## ZnInAsSe (space group #160), (11-20) face
band alignment in G0W0 (on r2SCAN's bands) results
IP (G0W0, most stable surface): 5.82 eV
electron affinity from one-shot GW: 4.66 eV